| formula | case | functional | remark | reaction energy ΔE<sub>r</sub> per molecule inserted into the monolayer (from 2.09 to 2.61 molecules/nm², negative if downhill) [eV] |
|---|---|---|---|---|
| clean rutile TiO<sub>2</sub>(110) | ordered monolayer of the phosphonic acid C6H6F9O3P (R-PO(OH)2 → RPO3H* + H*, R = 1H,1H,2H,2H-perfluorohexyl, H* on a surface anion) | BEEF-vdW on rev-vdW-DF2 geometries | not checked against measurements; sensitive to the slab's thickness; a small difference, which magnifies errors | -1.9 |